Calculated properties

Task: estimate the r2SCAN result for the point defect Sc(Hf) (site 2 of 2) in C₆Hf₃NbTa₂ (space group P3̄m1) (on 1 of 9 sublattice sites).
Answer: mean density of states in a window of roughly ±0.4 eV centred on EF 0.259 states/eV per atom

Task: estimate the r2SCAN result for the point defect Hᵢ⁰ in Al₃Au₄ (space group I4/mmm) (supercell of 35 atoms).
Answer: mean density of states in a window of roughly ±0.4 eV centred on EF 0.178 states/eV per atom

Q: What does BLYP give for the point defect Hᵢ⁰ in Au₂CuSc₃Zn₃ (space group P31m) (supercell of 27 atoms)?
A: The mean density of states in a window of roughly ±0.4 eV centred on EF is 0.652 states/eV per atom.

Q: What does SCAN+rVV10 give for the point defect V(Al)⁰ in Al₄Ca₃Pd₄ (space group I4̄2m) (supercell of 33 atoms)?
A: The mean density of states in a window of roughly ±0.4 eV centred on EF is 0.450 states/eV per atom.

Q: What does PBEsol give for BrFe₅O₈ (space group Pmm2) (far configuration)?
A: The mean density of states in a window of roughly ±0.4 eV centred on EF is 0.794 states/eV per atom, the spin polarization around the Fermi energy is -66.01 %, the total spin moment ms of the cell is 29.96 μB and the largest atomic spin magnetic moment is 3.713 μB.

Q: What does r2SCAN give for the point defect S(Cl) (site 2 of 4) in CCl₈Sc₅ (space group C2/m) (on 1 of 16 sublattice sites)?
A: The mean density of states in a window of roughly ±0.4 eV centred on EF is 0.344 states/eV per atom.

Task: estimate the PBEsol result for the point defect V(Pd)⁰ (10-fold site) in PPd₆Sn₂ (space group P31m) (supercell of 27 atoms).
Answer: mean density of states in a window of roughly ±0.4 eV centred on EF 0.283 states/eV per atom

Q: What does r2SCAN give for Co₆Ni₅ (space group C2/m)?
A: The mean density of states in a window of roughly ±0.4 eV centred on EF is 0.932 states/eV per atom, the spin polarization around the Fermi energy is -72.40 % and the largest atomic spin magnetic moment is 1.910 μB.

Task: estimate the r2SCAN result for the point defect V(Pt)⁰ (site 2 of 5) in MnNbPt₁₄ (space group P4/mmm) (supercell of 32 atoms).
Answer: mean density of states in a window of roughly ±0.4 eV centred on EF 0.981 states/eV per atom, spin polarization around the Fermi energy 5.97 % and largest atomic spin magnetic moment 4.148 μB

Q: What does PBEsol give for Cd₅Pd₄ (space group I4/mmm)?
A: The mean density of states in a window of roughly ±0.4 eV centred on EF is 0.344 states/eV per atom.

Task: estimate the r2SCAN+D3(BJ)-ATM result for a neutral Y-on-Ag antisite in CaY2Ag6 (space group P6/mmm) (27-atom cell).
Answer: mean density of states in a window of roughly ±0.4 eV centred on EF 0.602 states/eV per atom

Q: What does HSE06 give for the point defect Ti(Ta) (site 1 of 2) in C₇Cr₃Ta₄ (space group R3) (on 1 of 8 sublattice sites) (remark: doubtful: the cell isn't fully relaxed)?
A: The mean density of states in a window of roughly ±0.4 eV centred on EF is 0.121 states/eV per atom, the spin polarization around the Fermi energy is -4.98 %, the total spin moment ms of the cell is 16.41 μB and the largest atomic spin magnetic moment is 2.577 μB.

Q: What does rev-vdW-DF2 give for Cl substituting for Se (site 3 of 3) in Sb4Se3 (space group C2/m) (1 in 18)?
A: The mean density of states in a window of roughly ±0.4 eV centred on EF is 0.236 states/eV per atom.

Task: estimate the r2SCAN+SOC result for B2 CuPd.
Answer: mean density of states in a window of roughly ±0.4 eV centred on EF 0.971 states/eV per atom

Q: What does HSE06+D3(BJ) give for the point defect Sb(Se) (site 1 of 3) in Nb₂S₅Se₃W₂ (space group Pm) (on 1 of 6 sublattice sites)?
A: The mean density of states in a window of roughly ±0.4 eV centred on EF is 0.330 states/eV per atom.

Task: estimate the PBEsol result for the point defect Hf(Ta) in SbTaTi₂ (space group P4₂/mmc) (on 1 of 8 sublattice sites).
Answer: mean density of states in a window of roughly ±0.4 eV centred on EF 1.283 states/eV per atom

Q: What does HSE12s give for N substituting for O (3-fold site) in SrCu2O3 (space group Cmmm) (1 in 18)?
A: The mean density of states in a window of roughly ±0.4 eV centred on EF is 0.233 states/eV per atom.

Task: estimate the r2SCAN+D3(BJ)-ATM result for AlN₃Ti₂V₂ (space group P6₃/mmc).
Answer: mean density of states in a window of roughly ±0.4 eV centred on EF 0.529 states/eV per atom

Q: What does TM give for S substituting for Se (site 4 of 7) in Mo3VSe7Te (space group P3m1) (1 in 21)?
A: The mean density of states in a window of roughly ±0.4 eV centred on EF is 0.208 states/eV per atom, the spin polarization around the Fermi energy is -21.07 %, the total spin moment ms of the cell is 2.726 μB and the largest atomic spin magnetic moment is 0.904 μB.

Q: What does r2SCAN give for C₅Hf₄MoNNb (space group P1)?
A: The mean density of states in a window of roughly ±0.4 eV centred on EF is 0.373 states/eV per atom and the mixing energy relative to Hf₄NbMoN₆ and Hf₄NbMoC₆ in the Amm2 structure is -3.676 meV/atom.

Task: estimate the HSE06 result for the point defect C(N) (next to 6 Nb) in N₃Nb₂Ti (space group P6̄m2) (on 1 of 12 sublattice sites).
Answer: mean density of states in a window of roughly ±0.4 eV centred on EF 0.386 states/eV per atom

Task: estimate the vdW-DF-cx result for AuCo₂Hf₅ (space group I4/mcm).
Answer: mean density of states in a window of roughly ±0.4 eV centred on EF 1.012 states/eV per atom

Task: estimate the r2SCAN+rVV10 result for the point defect V(Ca)⁰ in Ca₂Ge₂NiRh (space group P4̄m2) (supercell of 24 atoms).
Answer: mean density of states in a window of roughly ±0.4 eV centred on EF 0.721 states/eV per atom

Task: estimate the TM result for a neutral In-on-Sb antisite (site 3 of 3) in In3AlAsSb3 (space group P3m1) (32-atom cell).
Answer: mean density of states in a window of roughly ±0.4 eV centred on EF 0.160 states/eV per atom